Relaxed structures from a DFT study of the etch step COF2(g) → COF (on 1 Ge and 1 Si) + F (on 1 Si) (COF2 breaking its C-F bond) on bare Si0.5Ge0.5(100), with buckled dimers (p(2×2))

They can include metastable forms, forms that only their symmetry keeps from distorting, and reference structures, such as a clean host or a free molecule. Many lattices were held, and may come from another functional. Learned potentials proposed many of the starting structures, and made any amorphous part.

A slab (1 C, 2 F, 28 Ge, 16 H, 1 O and 28 Si atoms), relaxed in r2SCAN+rVV10 with the first 32 atoms held:
76
Lattice="11.0667 0 0 0 11.0667 0 0 0 25" pbc="T T F"
H 3.598 0.842 6.015
H 9.121 0.841 6.005
H 4.704 1.916 6.021
H 10.257 1.954 6.036
H 0.807 3.582 6.037
H 6.372 3.599 6.016
H 1.93 4.685 6.029
H 7.483 4.721 6.046
H 9.133 6.326 6.044
H 3.584 6.371 6
H 4.724 7.489 6.036
H 10.237 7.505 6.044
H 0.831 9.102 6.049
H 6.342 9.119 6.042
H 1.928 10.234 6.016
H 7.467 10.225 6.018
Ge 2.767 0 6.959
Ge 8.3 0 6.959
Si 0 2.767 6.959
Ge 5.533 2.767 6.959
Ge 2.767 5.533 6.959
Si 8.3 5.533 6.959
Si 0 8.3 6.959
Si 5.533 8.3 6.959
Si 1.383 1.383 8.343
Ge 6.917 1.383 8.343
Si 4.15 4.15 8.343
Ge 9.683 4.15 8.343
Si 1.383 6.917 8.343
Si 6.917 6.917 8.343
Ge 4.15 9.683 8.343
Ge 9.683 9.683 8.343
Si 2.705 2.846 9.659
Si 0.05 5.533 9.711
Ge 5.559 5.49 9.737
Ge 2.768 8.254 9.739
Si 8.271 8.314 9.693
Si 5.544 11.063 9.721
Ge 11.033 0.044 9.76
Ge 8.338 2.721 9.802
Ge 4.136 1.475 10.96
Ge 9.677 6.927 11.029
Si 1.399 9.706 11.005
Si 1.342 4.145 11.138
Si 6.961 4.124 11.118
Ge 4.176 6.874 11.214
Ge 6.923 9.681 11.161
Si 9.688 1.371 11.274
Si 2.726 0.065 12.221
Si 8.287 5.558 12.401
Ge 5.593 2.715 12.501
Ge 0.08 8.346 12.459
Si 0.012 2.773 12.566
Ge 2.759 5.443 12.638
Si 5.577 8.266 12.573
Ge 8.285 11.056 12.734
Si 4.1 9.818 13.523
Si 1.476 1.356 13.785
Ge 9.557 4.127 13.923
Si 6.99 6.858 13.89
Si 9.611 9.481 14.019
Ge 4.045 3.919 14.078
Ge 1.422 6.947 14.084
Ge 6.797 1.374 14.197
Si 0.557 10.456 14.587
Si 6.156 4.792 14.657
Si 10.308 6.23 14.744
Ge 2.461 9.001 15.033
Si 4.713 0.363 15.089
Ge 3.026 2.163 15.55
Ge 8.621 7.806 15.521
Ge 7.819 3.248 15.577
O 4.615 10.385 16.459
C 3.565 9.576 16.739
F 4.032 8.483 17.395
F 2.714 10.21 17.606

A slab (1 C, 2 F, 28 Ge, 16 H, 1 O and 28 Si atoms), relaxed in r2SCAN+rVV10 with the first 32 atoms held:
76
Lattice="11.0667 0 0 0 11.0667 0 0 0 25" pbc="T T F"
H 3.598 0.842 6.015
H 9.121 0.841 6.005
H 4.704 1.916 6.021
H 10.257 1.954 6.036
H 0.807 3.582 6.037
H 6.372 3.599 6.016
H 1.93 4.685 6.029
H 7.483 4.721 6.046
H 9.133 6.326 6.044
H 3.584 6.371 6
H 4.724 7.489 6.036
H 10.237 7.505 6.044
H 0.831 9.102 6.049
H 6.342 9.119 6.042
H 1.928 10.234 6.016
H 7.467 10.225 6.018
Ge 2.767 0 6.959
Ge 8.3 0 6.959
Si 0 2.767 6.959
Ge 5.533 2.767 6.959
Ge 2.767 5.533 6.959
Si 8.3 5.533 6.959
Si 0 8.3 6.959
Si 5.533 8.3 6.959
Si 1.383 1.383 8.343
Ge 6.917 1.383 8.343
Si 4.15 4.15 8.343
Ge 9.683 4.15 8.343
Si 1.383 6.917 8.343
Si 6.917 6.917 8.343
Ge 4.15 9.683 8.343
Ge 9.683 9.683 8.343
Si 2.706 2.845 9.659
Si 0.051 5.523 9.706
Ge 5.557 5.492 9.736
Ge 2.764 8.262 9.74
Si 8.273 8.307 9.692
Si 5.548 11.06 9.721
Ge 11.034 0.047 9.762
Ge 8.341 2.722 9.804
Ge 4.122 1.453 10.955
Ge 9.681 6.906 11.018
Si 1.382 9.694 11.015
Si 1.346 4.145 11.143
Si 6.952 4.12 11.117
Ge 4.177 6.884 11.213
Ge 6.939 9.689 11.165
Si 9.703 1.385 11.281
Si 2.69 0.081 12.229
Si 8.279 5.551 12.395
Ge 0.023 8.335 12.425
Ge 5.57 2.712 12.485
Si 0.034 2.774 12.592
Ge 2.768 5.452 12.641
Si 5.584 8.274 12.571
Ge 8.331 11.042 12.736
Si 4.092 9.834 13.515
Si 1.503 1.355 13.822
Ge 9.56 4.14 13.924
Si 7.023 6.894 13.897
Si 9.728 9.508 14
Ge 4.09 3.953 14.079
Ge 1.379 6.944 14.058
Ge 6.861 1.411 14.171
Si 6.2 4.831 14.679
Si 10.268 6.261 14.752
Si 4.721 0.477 14.968
Ge 2.374 9.048 14.952
Si 0.474 10.657 14.994
Ge 8.64 7.882 15.513
Ge 3.044 2.217 15.563
Ge 7.846 3.264 15.599
O 4.431 10.4 16.54
F 0.223 11.037 16.543
C 3.553 9.521 16.57
F 3.407 8.936 17.742

A slab (1 C, 2 F, 28 Ge, 16 H, 1 O and 28 Si atoms), relaxed in r2SCAN+rVV10 with the first 32 atoms held:
76
Lattice="11.0667 0 0 0 11.0667 0 0 0 25" pbc="T T F"
H 3.598 0.842 6.015
H 9.121 0.841 6.005
H 4.704 1.916 6.021
H 10.257 1.954 6.036
H 0.807 3.582 6.037
H 6.372 3.599 6.016
H 1.93 4.685 6.029
H 7.483 4.721 6.046
H 9.133 6.326 6.044
H 3.584 6.371 6
H 4.724 7.489 6.036
H 10.237 7.505 6.044
H 0.831 9.102 6.049
H 6.342 9.119 6.042
H 1.928 10.234 6.016
H 7.467 10.225 6.018
Ge 2.767 0 6.959
Ge 8.3 0 6.959
Si 0 2.767 6.959
Ge 5.533 2.767 6.959
Ge 2.767 5.533 6.959
Si 8.3 5.533 6.959
Si 0 8.3 6.959
Si 5.533 8.3 6.959
Si 1.383 1.383 8.343
Ge 6.917 1.383 8.343
Si 4.15 4.15 8.343
Ge 9.683 4.15 8.343
Si 1.383 6.917 8.343
Si 6.917 6.917 8.343
Ge 4.15 9.683 8.343
Ge 9.683 9.683 8.343
Si 2.718 2.816 9.678
Si 0.043 5.527 9.708
Ge 5.548 5.518 9.718
Ge 2.77 8.261 9.739
Si 8.236 8.324 9.694
Si 5.54 11.06 9.731
Ge 0.009 0.032 9.764
Ge 8.342 2.723 9.787
Ge 4.108 1.407 11.016
Ge 9.645 6.923 10.99
Si 1.35 4.13 11.132
Si 6.957 4.158 11.061
Si 1.424 9.689 11.056
Si 9.716 1.371 11.23
Ge 4.19 6.907 11.215
Ge 6.888 9.68 11.203
Ge 5.593 2.767 12.413
Si 8.281 5.545 12.374
Ge 0 8.329 12.4
Si 2.797 11.014 12.381
Si 0.004 2.768 12.56
Ge 2.712 5.517 12.593
Si 5.529 8.286 12.668
Ge 8.349 11.061 12.678
Si 1.379 1.26 13.793
Ge 9.579 4.163 13.903
Si 7.047 6.902 13.887
Si 4.036 9.679 13.895
Ge 6.95 1.509 14.036
Ge 4.165 4.13 13.991
Ge 1.422 7.054 14.021
Si 9.649 9.507 14.007
Si 6.295 4.854 14.712
Si 10.367 6.265 14.676
Si 0.66 10.282 14.673
Si 5.005 0.463 14.953
Ge 3.272 2.102 14.978
Ge 8.679 7.824 15.517
Ge 2.405 8.793 15.543
Ge 7.916 3.246 15.602
O 4.759 0.581 16.653
C 3.776 1.51 16.9
F 2.768 0.932 17.603
F 4.272 2.502 17.682

A slab (1 C, 2 F, 28 Ge, 16 H, 1 O and 28 Si atoms), relaxed in r2SCAN+rVV10 with the first 32 atoms held:
76
Lattice="11.0667 0 0 0 11.0667 0 0 0 25" pbc="T T F"
H 3.598 0.842 6.015
H 9.121 0.841 6.005
H 4.704 1.916 6.021
H 10.257 1.954 6.036
H 0.807 3.582 6.037
H 6.372 3.599 6.016
H 1.93 4.685 6.029
H 7.483 4.721 6.046
H 9.133 6.326 6.044
H 3.584 6.371 6
H 4.724 7.489 6.036
H 10.237 7.505 6.044
H 0.831 9.102 6.049
H 6.342 9.119 6.042
H 1.928 10.234 6.016
H 7.467 10.225 6.018
Ge 2.767 0 6.959
Ge 8.3 0 6.959
Si 0 2.767 6.959
Ge 5.533 2.767 6.959
Ge 2.767 5.533 6.959
Si 8.3 5.533 6.959
Si 0 8.3 6.959
Si 5.533 8.3 6.959
Si 1.383 1.383 8.343
Ge 6.917 1.383 8.343
Si 4.15 4.15 8.343
Ge 9.683 4.15 8.343
Si 1.383 6.917 8.343
Si 6.917 6.917 8.343
Ge 4.15 9.683 8.343
Ge 9.683 9.683 8.343
Si 2.707 2.834 9.662
Ge 5.545 5.507 9.735
Si 0.029 5.555 9.712
Ge 2.774 8.235 9.734
Si 8.25 8.319 9.698
Si 5.578 11.049 9.713
Ge 0.003 0.033 9.771
Ge 8.315 2.729 9.799
Ge 4.117 1.392 10.93
Ge 9.641 6.939 11.039
Si 1.388 9.624 11.03
Si 6.923 4.133 11.119
Si 1.352 4.172 11.114
Si 9.699 1.389 11.229
Ge 4.195 6.897 11.235
Ge 6.932 9.695 11.206
Si 2.815 10.981 12.223
Si 8.264 5.536 12.407
Si -0.001 2.813 12.502
Ge 5.438 2.765 12.463
Ge 11.005 8.391 12.483
Ge 2.683 5.542 12.632
Si 5.569 8.299 12.639
Ge 8.394 11.056 12.731
Si 1.438 1.246 13.498
Si 4.05 9.693 13.807
Ge 9.634 4.22 13.916
Si 7.065 6.947 13.909
Ge 1.455 7.144 14.044
Ge 6.994 1.56 14.059
Ge 4.065 4.121 14.103
Si 9.807 9.665 14.151
Si 4.93 0.58 14.641
Si 6.246 4.911 14.723
Si 10.405 6.35 14.689
Si 0.762 10.691 15.04
Ge 3.043 2.056 15.052
Ge 8.72 7.896 15.529
Ge 2.458 8.894 15.525
Ge 7.916 3.334 15.577
O 0.894 0.608 16.45
C 1.712 1.669 16.639
F 0.945 2.808 16.742
F 2.345 1.534 17.829
